In2NAs (R3m) (+2% uniaxial strain along [0001]) was studied in r2SCAN, where its average volume per atom equals 21.7 A^3/atom.